Ni3IrSb8 (P2/m) by r2SCAN → formation energy per atom -0.24 eV atom⁻¹
FeRhPt4 (P-1, no. 2) by r2SCAN → formation energy per atom -0.15 eV atom⁻¹
Cs2RhBr2F4 (I4/mmm, no. 139) by r²SCAN+rVV10 → formation energy per atom -2.05 eV atom⁻¹
Ni2CoGe (P4/mmm, no. 123) by r2SCAN → formation energy per atom -0.13 eV atom⁻¹
double perovskite Sr2CuWO6 by r2SCAN → formation energy per atom -2.51 eV atom⁻¹
Li2PtAl2 (R-3m) by r2SCAN → formation energy per atom -0.74 eV atom⁻¹
Sc5Ir4Au (P4/mmm, no. 123) by r2SCAN → formation energy per atom -1.07 eV atom⁻¹
C14H9Cl2N (P-1, no. 2) by r²SCAN+rVV10 → formation energy per atom -0.04 eV atom⁻¹
MgSn (R-3m, no. 166) by r2SCAN → formation energy per atom -0.09 eV atom⁻¹
Rb2WF8 (Imm2, no. 44) by r2SCAN → formation energy per atom -3.02 eV atom⁻¹
Ca2Pt2In3 (C2/m, no. 12) by r2SCAN → formation energy per atom -0.82 eV atom⁻¹
C6H14N4O6Zn (P-1, no. 2) by r²SCAN+rVV10 → formation energy per atom -0.67 eV atom⁻¹